r2SCAN gives S substituting for O (site 1 of 3) in Ba5Co5O14 (P-3m1) (1 in 14) a total spin moment per cell of 11 Bohr magnetons and a maximum spin magnetic moment on a single atom of 2.903 Bohr magnetons.

MACE-MPA-0 (machine-learned potential) gives Ga2InAlPSb3 (Pm, no. 6) a formation energy per atom of -0.17 eV per atom.

r2SCAN gives a neutral hafnium vacancy in sodium silver hafnium sulfide NaAg3HfS4 (P-43m, no. 215) (36-atom host supercell) (remark: doubtful: the moment doesn't fit the electron count, so bands are partly filled on this k-mesh) a total spin moment per cell of 2.445 Bohr magnetons and a maximum spin magnetic moment on a single atom of 0.295 Bohr magnetons.

HSE06 predicts that SrSiV2O8 (P-3) has a directionally averaged hole effective mass (harmonic mean) of 1.726 mₑ.